WC run on Pt2Pb7Sn (Cm), Sb substituting for Pb (site 5 of 5), 14.3% Sb finished: mean density of states in a window of roughly ±0.4 eV centred on EF = 0.498 states/eV per atom